According to rVV10, the neutral Ge vacancy (4-fold site) in GeS (space group Amm2, No. 38) (24-atom host supercell) has a DOS within ~0.4 eV of E$_{F}$ of 0.333 states/eV per atom.

At the HSE06 hybrid DFT level, ScPdSn (space group P-62c, No. 190) (remark: doubtful) shows a DOS within ~0.4 eV of E$_{F}$ of 0.305 states/eV per atom.